First-principles data

We ran MACE-MPA-0+D3(BJ) (machine-learned potential) on orthorhombic ordered W<sub>0.25</sub>Mo<sub>0.75</sub>S<sub>2</sub> in Imm2 (-1.2% (010) biaxial strain) and found that its ΔE vs. the undeformed cell is 5.967 meV per atom and its ⟨σ<sub>∥</sub>⟩ (tension positive) is -4.594 GPa.
We ran SevenNet-0 (machine-learned potential) on orthorhombic ordered Cu<sub>3</sub>Sn<sub>0.5</sub>Ge<sub>0.5</sub> in Pmm2 (uniaxial strain ε = +3% along [001]) and found that its ΔE vs. the undeformed cell is 1.568 meV per atom and its uniaxial stress σ (positive in tension) is 1.202 GPa.
When cubic titanium platinum silicide TiPtSi in F-43m ((001) plane strained biaxially by -2.4%, remaining dimensions unchanged) is calculated with PW91, the ΔE vs. the undeformed cell is 24.83 meV per atom and the ⟨σ<sub>∥</sub>⟩ (tension positive) is -9.687 GPa.
We ran PW91 on cubic O2 Si1 in Fd-3m (+1% (110) biaxial strain) and found that its ΔE vs. the undeformed cell is 2.607 meV per atom and its ⟨σ<sub>∥</sub>⟩ (tension positive) is 2.364 GPa.
When a 2D sheet of tungsten sulfide WS<sub>2</sub> (isotropic in-plane strain of +1%) is calculated with Stillinger-Weber (force field), the ΔE vs. the undeformed cell is 2.698 meV per atom and the average in-plane stress σ<sub>2D</sub> (+ tensile, − compressive) is 1.494 N/m.
We ran PET-OMat-S (machine-learned potential) on NaMnO2 in P-1 (-3.6% biaxial strain in the (001) plane, other dimensions held) and found that its ΔE vs. the undeformed cell is 27.01 meV per atom and its ⟨σ<sub>∥</sub>⟩ (tension positive) is -11.56 GPa.
We ran PET-MAD-S 1.6 (machine-learned potential) on tetragonal lithium lanthanum antimonide LiLaSb<sub>2</sub> in P4/nmm (-1.5% (001) biaxial strain) and found that its ΔE vs. the undeformed cell is 4.022 meV per atom and its ⟨σ<sub>∥</sub>⟩ (tension positive) is -1.621 GPa.
We ran Tersoff (force field) on cubic ordered Ge<sub>0.125</sub>Si<sub>0.875</sub> in P-43m (uniaxial strain ε = -2% along [111]) and found that its ΔE vs. the undeformed cell is 4.290 meV per atom and its uniaxial stress σ (positive in tension) is -3.371 GPa.
When Cd3HgTe4 in P3m1 (+1% biaxial strain in the (0001) plane) is calculated with PBEsol, the ΔE vs. the undeformed cell is 1.390 meV per atom and the ⟨σ<sub>∥</sub>⟩ (tension positive) is 0.722 GPa.
We ran MEAM (force field) on Cu3Au-type MnNi<sub>3</sub> ((111) plane strained biaxially by +1%, remaining dimensions unchanged) and found that its ΔE vs. the undeformed cell is 2.798 meV per atom and its ⟨σ<sub>∥</sub>⟩ (tension positive) is 3.862 GPa.
When monoclinic tantalum molybdenum oxide TaMoO<sub>4</sub> in P2<sub>1</sub>/c (strained +2.25% in shear between [001] and [010]) is calculated with MACE-MPA-0 (machine-learned potential), the ΔE vs. the undeformed cell is 1.895 meV per atom and the shear stress component is 2.362 GPa.
When C15 ThRu<sub>2</sub> (+1% (001) biaxial strain) is calculated with r²SCAN, the ΔE vs. the undeformed cell is 0.086 meV per atom and the ⟨σ<sub>∥</sub>⟩ (tension positive) is 0.206 GPa.
When NbCo in Pm-3m (+1% uniaxial strain along [111]) is calculated with MACE-MPA-0 (machine-learned potential), the ΔE vs. the undeformed cell is 0.463 meV per atom and the uniaxial stress σ (positive in tension) is 1.004 GPa.
We ran PBE on orthorhombic Hf1 O4 Si1 in Cmmm (uniaxial strain ε = +1.5% along [001]) and found that its ΔE vs. the undeformed cell is 2.364 meV per atom and its uniaxial stress σ (positive in tension) is 5.032 GPa.
We ran PET-OMat-S (machine-learned potential) on monoclinic ordered Ge<sub>0.25</sub>Si<sub>0.75</sub>O<sub>2</sub> in C2/m (+0.8% (001) biaxial strain) and found that its ΔE vs. the undeformed cell is 1.700 meV per atom and its ⟨σ<sub>∥</sub>⟩ (tension positive) is 4.026 GPa.
We ran Tersoff (force field) on trigonal Ge1 Si2 in P3m1 (-3% strain along [0001], no Poisson relaxation) and found that its ΔE vs. the undeformed cell is 11.04 meV per atom and its uniaxial stress σ (positive in tension) is -5.746 GPa.